Computed values

[r²SCAN+rVV10] Sr2NiP [R3m]: monolayer thickness t (top to bottom atomic plane) = 3.92 angstrom, layer strain upon isolation from the bulk = 0.9 %, interlayer spacing in the crystal = 7.98 angstrom, minimum interatomic separation between neighbouring layers = 4.56 angstrom
[r²SCAN+rVV10] PaOSeCl [R3m]: monolayer thickness t (top to bottom atomic plane) = 3.83 angstrom, layer strain upon isolation from the bulk = 0.0 %, interlayer spacing in the crystal = 6.83 angstrom, minimum interatomic separation between neighbouring layers = 3.73 angstrom
[r²SCAN+rVV10] Ba2PdIn [R3m]: monolayer thickness t (top to bottom atomic plane) = 4.14 angstrom, layer strain upon isolation from the bulk = 0.6 %, interlayer spacing in the crystal = 8.26 angstrom, minimum interatomic separation between neighbouring layers = 4.85 angstrom
[r²SCAN+rVV10] SrMgN [Cmcm]: monolayer thickness t (top to bottom atomic plane) = 5.46 angstrom, interlayer spacing in the crystal = 9.27 angstrom, minimum interatomic separation between neighbouring layers = 4.27 angstrom
[r²SCAN+rVV10] AgNb2S4 [P3m1]: monolayer thickness t (top to bottom atomic plane) = 10.36 angstrom, layer strain upon isolation from the bulk = 0.0 %, interlayer spacing in the crystal = 13.39 angstrom, minimum interatomic separation between neighbouring layers = 3.59 angstrom
[r²SCAN+rVV10] TiF4 [I4/mmm]: monolayer thickness t (top to bottom atomic plane) = 3.54 angstrom, layer strain upon isolation from the bulk = 0.0 %, interlayer spacing in the crystal = 3.92 angstrom, minimum interatomic separation between neighbouring layers = 2.76 angstrom
[r²SCAN+rVV10] LiAu2F8 [C2/m]: monolayer thickness t (top to bottom atomic plane) = 2.82 angstrom, interlayer spacing in the crystal = 4.82 angstrom, minimum interatomic separation between neighbouring layers = 2.57 angstrom
[r²SCAN+rVV10] Ba2Pt [P-3m1]: monolayer thickness t (top to bottom atomic plane) = 3.28 angstrom, layer strain upon isolation from the bulk = 0.5 %, interlayer spacing in the crystal = 7.51 angstrom, minimum interatomic separation between neighbouring layers = 4.91 angstrom
[r²SCAN+rVV10] Nb2SiS10 [P21212]: monolayer thickness t (top to bottom atomic plane) = 8.35 angstrom, interlayer spacing in the crystal = 7.05 angstrom, minimum interatomic separation between neighbouring layers = 3.21 angstrom
[r²SCAN+rVV10] NiPtBi [P-3m1]: monolayer thickness t (top to bottom atomic plane) = 5.43 angstrom, layer strain upon isolation from the bulk = 0.0 %, interlayer spacing in the crystal = 8.30 angstrom, minimum interatomic separation between neighbouring layers = 3.68 angstrom
[r²SCAN+rVV10] InGaF4 [C2/c]: monolayer thickness t (top to bottom atomic plane) = 3.04 angstrom, interlayer spacing in the crystal = 5.90 angstrom, minimum interatomic separation between neighbouring layers = 3.47 angstrom
[r²SCAN+rVV10] Sb3SeBr4Cl3 [P3m1]: monolayer thickness t (top to bottom atomic plane) = 3.54 angstrom, layer strain upon isolation from the bulk = 0.0 %, interlayer spacing in the crystal = 6.28 angstrom, minimum interatomic separation between neighbouring layers = 3.70 angstrom